Computed values

YMnCo₄ intermetallic (F-43m), Cd at the Mn position, 1/4 substitution; r2SCAN; substitution energy 0.42 eV
HfGeN₂O (Cm), Sb at the N position (next to 2 Ge and 1 Hf), 1/14 substitution; PBEsol; substitution energy 1.61 eV
barium tantalum oxide Ba₃Ta₄O₁₂ (Im-3m), Nb at the Ta position, 1/8 substitution; OFR2 (remark: doubtful: it includes the strain energy of another functional's geometry); substitution energy 0.23 eV
titanium molybdenum antimonide Ti₂MoSb (P4/mmm), Zr at the Ti position, 1/16 substitution; AM05 (remark: doubtful: it includes the strain energy of another functional's geometry); substitution energy 0.24 eV
Ga3Al4As7 (I-4m2), Sn substituting for Ga (site 1 of 2), 1 in 6; HSE06 (remark: doubtful: it includes the strain energy of another functional's geometry); substitution energy 1.90 eV
tungsten iridium oxide WIrO₆ (Fm-3m), Mo at the W position, 1/4 substitution; r²SCAN+rVV10 (remark: doubtful: the cells may be in different spin or electronic states, so their differences needn't come from the stated change); substitution energy 0.56 eV
Ta₃W₄Mo intermetallic (P4/mmm), Bi at the Ta position (site 2 of 2), 1/12 substitution; optB86b-vdW (remark: doubtful: it includes the strain energy of another functional's geometry); substitution energy 3.65 eV
hafnium aluminum germanide Hf₂AlGe₄ (P-4m2), Nb at the Hf position, 1/8 substitution; r2SCAN; substitution energy 0.51 eV
ZnSrC₂N₄ (P2₁/m), S at the N position (site 2 of 3), 1/16 substitution; LDA (remark: doubtful: it includes the strain energy of another functional's geometry); substitution energy 2.45 eV
SnGe3O8 (C2), Sb substituting for Ge (site 2 of 2), 1 in 6; SevenNet-l3i5 (machine-learned potential); substitution energy 1.90 eV
Sb2S3 (P-1), Ge substituting for Sb (site 3 of 4), 1 in 16; rVV10; substitution energy 0.75 eV
molybdenum cobalt nickel silicide MoCoNi₂Si₅ (I-4m2), Ti at the Mo position, 1/5 substitution; HSE06; substitution energy -1.90 eV